Computed values

1. MgRh5Zr6 (Immm): DFT-r2SCAN V/N 18.3 Å3/atom
2. Ga3RhSr (I4mm): DFT-r2SCAN reflectivity at 450 nm 54 %, reflectivity at 550 nm 68 %, reflectivity at 633 nm 74 %, reflectivity at 650 nm 75 %
3. Bi2KLi2Rb3 (P3m1): r2SCAN+rVV10 per-atom electron population of the occupied Bi(6p) states 4.7, Bi 6p-band center vs. VBM (occupied states) -0.67 eV
4. B5K2O12SrV (P2_1): DFT-r2SCAN energy above hull (E_hull) 0.0 meV/atom, cohesive energy E_c 6.19 eV atom⁻¹, density 2.80 g/cc
5. Cd2Cs2MgSe4 (C2/m): r2SCAN+rVV10 nearest-neighbour Cd–Se distance 2.59 Å, nearest-neighbour Mg–Se distance 2.76 Å, nearest-neighbour Cs–Se distance 3.59 Å
6. KSb(CO3)2 (C2/c): DFT-r2SCAN calculated smallest direct gap including spin–orbit coupling (SOC) 4.82 eV
7. Ga2Pd8Si (C2/m): DFT-r2SCAN E_f -0.55 eV atom⁻¹
8. HfO6Ra2Sn (Fm-3m): r2SCAN + spin-orbit coupling r2SCAN gap with SOC 4.39 eV